Simulation summary

Within PBEsol+D3, Cd4STeSe2 in Pm, monoclinic (remark: doubtful: it includes the strain energy of another functional's geometry) is found to have an energy relative to the composition-weighted average of Cd4SSe3 and Cd4STe3 in their Pmm2 forms of 6.287 meV/atom.